{"formula": "ordered GaP0.875Sb0.125", "sg": "I-42m", "case": "+0.8% biaxial strain in the (001) plane", "xc": "PBEsol", "calculated E_g (direct) [eV]": 1.083}